trigonal Sn₄C₃Ge [P3m1]; LDA (remark: doubtful: it includes the strain energy of another functional's geometry); formation energy: 0.79 eV per atom
tetragonal Cs₂K₃CuO₂Te [P4̄m2]; MACE-MPA-0 (machine-learned potential); formation energy: -1.09 eV per atom